- Cu3Ag2Ir [P2/m, monoclinic]: BLYP formation energy 0.2 eV per atom
- In3NP2 [C222]: optB86b-vdW (remark: doubtful: it includes the strain energy of another functional's geometry) formation energy 0.0 eV per atom
- TiAgNaRb2Se4 [C222, orthorhombic]: LDA formation energy -1.0 eV per atom
- Al2MnS2Se2 [P1, triclinic]: PBEsol formation energy -0.8 eV per atom
- MgHgZn2Te4 [P-4m2]: r2SCAN formation energy -0.6 eV per atom
- MgHg2PbS4 [I-4, tetragonal]: r2SCAN formation energy -0.6 eV per atom
- ZnHgSn2P3Sb [P1]: HSE06 formation energy -0.1 eV per atom
- AgAuZr2 [P4/mmm, tetragonal]: r2SCAN formation energy -0.3 eV per atom
- LiMg2Ir3Ni3Ga3 [Imm2]: r2SCAN formation energy -0.4 eV per atom
- AgSbS3 [Cmcm, orthorhombic]: r2SCAN+D4+SOC (remark: doubtful: it includes the strain energy of another functional's geometry) formation energy -0.1 eV per atom
- Zn3MgBa4Ge4 [I-42m, tetragonal]: SevenNet-l3i5 (machine-learned potential) formation energy -0.5 eV per atom
- SnCuIr2 [Fm-3m, cubic]: HSE06 formation energy -0.1 eV per atom
- ordered Mg0.75Cd0.25F2 [Immm, orthorhombic]: PET-MAD-S 1.6 (machine-learned potential) formation energy -3.5 eV per atom
- Ga4YN5 [I4/m, tetragonal]: RPA@r2SCAN formation energy -0.4 eV per atom
- CdPbCaO2I2 [Cm, monoclinic]: PBEsol formation energy -1.5 eV per atom
- Ca2LiSbO [P4/mmm, tetragonal]: LDA formation energy -2.0 eV per atom
- In2ZnCu2Se4S [Cm, monoclinic]: PET-OMat-S (machine-learned potential) formation energy -0.5 eV per atom
- MoP4 [C2/m, monoclinic]: HSE06 (remark: doubtful: it includes the strain energy of another functional's geometry) formation energy -0.3 eV per atom
- Mo3S5Se [P3m1]: LDA formation energy -1.0 eV per atom
- TeSePtS6 [Cm, monoclinic]: LDA (remark: doubtful: it includes the strain energy of another functional's geometry) formation energy -0.1 eV per atom
- Nb3Se2 [I4/mmm, tetragonal]: HSE06 (remark: doubtful: it includes the strain energy of another functional's geometry) formation energy -0.7 eV per atom
- Zn4SeSPo2 [I-4, tetragonal]: r2SCAN formation energy -0.6 eV per atom
- Al2Ta3Ti3C4 [P-3m1, trigonal]: PBEsol formation energy -0.7 eV per atom
- AgBS2 [I-42d, tetragonal]: rMS-RPBEl formation energy -0.2 eV per atom